DFT results

Compound; Symmetry; Theory; Remark; Result
stannite CuZn₂GaSe₄; I4̄2m; r2SCAN with HSE06 band edges; -; "p-type pinning level above the valence band edge 0.26 eV; depth of the n-type pinning level below E_C 0.55 eV"
Ba₁₀Bi₇Sb₃O₃₀; P1̄; r2SCAN with HSE06 band edges; only lower bounds; "p-type pinning level above the valence band edge 0.11 eV; depth of the n-type pinning level below E_C 0.39 eV"
Y₄N₂S₃; Pnnm; r2SCAN with HSE06 band edges; -; "p-type pinning level above the valence band edge 0.97 eV; depth of the n-type pinning level below E_C -1.08 eV"
Cd2SeS; P-4m2; r2SCAN+rVV10 with HSE06 band edges; -; "p-type pinning level above the valence band edge -0.16 eV; depth of the n-type pinning level below E_C -0.92 eV"
LuBiO3; C2/c; r2SCAN with HSE06 band edges; -; p-type pinning level above the valence band edge 1.45 eV
Sr₇GeN₆; Pbcn; r2SCAN with HSE06 band edges; -; "p-type pinning level above the valence band edge 0.82 eV; depth of the n-type pinning level below E_C -0.43 eV"
SrIn₂S₄; Fddd; r2SCAN+rVV10 with HSE06 band edges; only lower bounds; "p-type pinning level above the valence band edge 0.50 eV; depth of the n-type pinning level below E_C 0.08 eV"
cubic BAs; F4̄3m; r2SCAN with HSE06 band edges; -; "p-type pinning level above the valence band edge -0.98 eV; depth of the n-type pinning level below E_C -0.20 eV"
Ba₂P₂Se₆; P2₁/c; r2SCAN+rVV10 with HSE06 band edges; -; "p-type pinning level above the valence band edge -0.16 eV; depth of the n-type pinning level below E_C 0.53 eV"
IrV₃O₉; C2/c; r2SCAN with HSE06 band edges; -; "p-type pinning level above the valence band edge 0.66 eV; depth of the n-type pinning level below E_C 0.29 eV"
Mg₂ZnSeS₂; Cmc2₁; r2SCAN with HSE06 band edges; only lower bounds; "p-type pinning level above the valence band edge 0.15 eV; depth of the n-type pinning level below E_C 0.11 eV"
low-temperature monoclinic BaBiO₃; P2₁/c; r2SCAN with HSE06 band edges; -; "p-type pinning level above the valence band edge 0.14 eV; depth of the n-type pinning level below E_C -0.38 eV"
BaZr₂F₁₀; C2/c; r2SCAN with HSE06 band edges; only lower bounds; "p-type pinning level above the valence band edge 1.17 eV; depth of the n-type pinning level below E_C 0.64 eV"
ordered Ga₀.₅Al₀.₅Sb; I4̄2d; r2SCAN+rVV10 with HSE06 band edges; -; "p-type pinning level above the valence band edge -0.67 eV; depth of the n-type pinning level below E_C 0.07 eV"
perovskite CaSnO₃; -; r2SCAN with HSE06 band edges; -; "p-type pinning level above the valence band edge 1.41 eV; depth of the n-type pinning level below E_C -0.36 eV"
scheelite YNbO₄; -; r2SCAN with HSE06 band edges; -; p-type pinning level above the valence band edge 1.36 eV
LaY₇O₁₂; C2/c; r2SCAN with HSE06 band edges; only lower bounds; "p-type pinning level above the valence band edge 0.68 eV; depth of the n-type pinning level below E_C 0.27 eV"
Y₄Hf₃O₁₂; P1̄; r2SCAN with HSE06 band edges; -; "p-type pinning level above the valence band edge 2.00 eV; depth of the n-type pinning level below E_C 1.41 eV"
NaLi3SiO4; I41/a; r2SCAN with HSE06 band edges; only lower bounds; "p-type pinning level above the valence band edge 1.38 eV; depth of the n-type pinning level below E_C 1.00 eV"
ZrGeO₄; I4₁/a; r2SCAN with HSE06 band edges; -; p-type pinning level above the valence band edge 1.25 eV
Cs₂Te₃; Cmc2₁; r2SCAN+rVV10 with HSE06 band edges; -; "p-type pinning level above the valence band edge -0.03 eV; depth of the n-type pinning level below E_C -0.42 eV"
Li₄TaNb₃O₁₂; R3; r2SCAN with HSE06 band edges; only lower bounds; "p-type pinning level above the valence band edge 2.22 eV; depth of the n-type pinning level below E_C 0.53 eV"
Hf₃GeO₈; P4̄3m; r2SCAN with HSE06 band edges; -; "p-type pinning level above the valence band edge 1.41 eV; depth of the n-type pinning level below E_C 1.74 eV"
Y2ScN3; P-3m1; r2SCAN with HSE06 band edges; -; "p-type pinning level above the valence band edge 0.05 eV; depth of the n-type pinning level below E_C -2.41 eV"
Cu₃P₄S₃Br₃; Pnma; r2SCAN with HSE06 band edges; -; "p-type pinning level above the valence band edge -0.35 eV; depth of the n-type pinning level below E_C 1.49 eV"
AgNb₃O₈; Ibam; r2SCAN with HSE06 band edges; -; "p-type pinning level above the valence band edge 0.81 eV; depth of the n-type pinning level below E_C 1.26 eV"
YBiSe₃; P2₁/m; r2SCAN+rVV10 with HSE06 band edges; -; "p-type pinning level above the valence band edge 0.51 eV; depth of the n-type pinning level below E_C 0.33 eV"
ZnSc₂O₄; Fd3̄m; r2SCAN with HSE06 band edges; -; "p-type pinning level above the valence band edge 1.86 eV; depth of the n-type pinning level below E_C 1.09 eV"
KPO3; P21/c; r2SCAN with HSE06 band edges; only lower bounds; p-type pinning level above the valence band edge 1.23 eV
defect chalcopyrite CdAl₂Te₄; I4̄; r2SCAN+rVV10 with HSE06 band edges; -; "p-type pinning level above the valence band edge 0.47 eV; depth of the n-type pinning level below E_C 0.56 eV"
Ruddlesden-Popper SrLa2Al2O7; I4/mmm; r2SCAN with HSE06 band edges; -; "p-type pinning level above the valence band edge 1.49 eV; depth of the n-type pinning level below E_C 0.13 eV"
MgAs2; I4122; r2SCAN with HSE06 band edges; -; "p-type pinning level above the valence band edge 0.14 eV; depth of the n-type pinning level below E_C -0.27 eV"